{"formula": "Cs₂MoOBr₅", "sg": "I4mm, No. 107", "xc": "r²SCAN", "unit-cell parameter a [Å]": 7.618, "c lattice constant [Å]": 10.77, "ρ_calc [g/cm^3]": 4.129, "nearest-neighbor distance averaged over all atoms [Å]": 2.667}